{"compound": "HgMnSSe", "space_group": "Cm", "method": "PET-OMat-S (machine-learned potential)", "remark": "doubtful", "compression modulus [GPa]": 48}